[DFT-PBE] IrRhO4 in Cmmm (remark: doubtful): mixing energy relative to RhO2 and IrO2 in the P42/mnm structure = -20.55 meV/atom